Crystal  Symmetry  System  Theory  Long-time local moment m_z (frontier-band DMFT, PM phase) [μ_B]
trigonal Ru2SrO6  P-31m  bands: r2scan, kelvin: 600  r²SCAN+DMFT on the frontier bands at 600 K, paramagnetic  2.9